Computed values

- CoSi (cobalt monosilicide) (Pnma): rMS-RPBEl density of states within about 0.2 eV of the Fermi energy 0.264 states/eV per atom, spin polarization P close to the Fermi level -1.91 %, highest spin moment of any atom 0.481 μ_B
- Ga2In4PAs5 (Pm), Ge_Ga (site 1 of 2), dopant: Ge, 25%: HSE06 computed energy gap between occupied and unoccupied states 0.000 eV
- LaCO (C2/m), P_C, 1 of 8 replaced: HSE06 lattice parameter along the a axis 7.081 Å, unit cell dimension b 4.015 Å, lattice parameter c 7.468 Å, avg. dopant–NN distance 1.612 Å, per-atom volume change ΔV/V_0 2.416 %
- Zr6CuGa2 (P31m), Ge substituting for Ga, 1 in 12: r2SCAN density of states within about 0.4 eV of the Fermi energy 1.054 states/eV per atom